Crystal; Case; Method; Remark; Surface-normal component of the infrared intensity per cell [km/mol]
α-cristobalite SiO2(101) with a single-silanol density of 4.9 nm⁻²; "band of the wag of CH2 bonded to C and O (the higher in wavenumber of 2 such; one mode per cell) at the reacting site after the step O-HfCl3* + glycol → O-HfCl2(OCH2CH2OH)* + HCl (earlier: HfCl4 binds at O-H and loses Cl as HCl), lateral cell size 1.6 nm²"; PBEsol; "not checked against measurements; another conformer than in r2SCAN+rVV10; the product may have lower forms"; 0.9